Computed values

DD-r2SCANH with spin-orbit coupling predicts that vacancy-ordered double perovskite K₂PdCl₆ (#225) has an excess of the least direct gap over the band gap by DD-r2SCANH of 0.05 eV.